crystal & space group & case & functional & result \\
\hline
LaZrIr & Cmcm, no. 63 & - & r²SCAN & volume per atom 24.4 Å3/atom \\
γ-CuMoO4 & P-1 & - & r2SCAN+U, with HSE06's ε∞ & static dielectric constant ε$_0$ 11.8 \\
Ta$_6$Co$_{16}$Si$_7$ & Fm$\bar{3}$m, no. 225 & - & Meep, on r2SCAN & ER of the wire-grid polarizer (WGP) at 365 nm 30.6 dB; transmission of the wire grid at 365 nm 67 % \\
Ca$_3$SnSe$_4$ & P4/mmm, no. 123 & - & HSE06 with spin-orbit coupling & signed inversion gap at the HSE06 level (positive if normal, negative if inverted) 0.62 eV; HSE06+SOC band gap 0.61 eV; HSE06 topologically non-trivial gap 0.00 eV \\
Ba$_2$Pd(AsO$_4$)$_2$ & C2/m, no. 12 & start: r²SCAN & GW (G0W0 from r2SCAN) & theoretical energy gap 4.36 eV \\
ordered Sn$_{0.25}$Si$_{0.75}$O$_2$ & P3$_2$21, no. 154 & - & r²SCAN & shear modulus of elasticity 27 GPa; Young's modulus (Y) 64 GPa \\
Fe$_{13}$Ga$_3$ & Amm2, no. 38 & - & r²SCAN & smallest principal value of the plasma frequency tensor 4.13 eV; maximum directional plasma frequency ω$_p$,max 4.74 eV; plasma frequency for light polarized along a 4.74 eV; plasma frequency ω$_p$ along b 4.53 eV; c-axis plasma frequency 4.13 eV; root-mean-square band velocity at E$_F$ 3.81 10⁵ m/s \\
Cs$_2$TiSe$_4$(11$\bar{1}$) surface & C2/m, no. 12 & - & r2SCAN+rVV10 & surface energy γ 0.20 J m-2 \\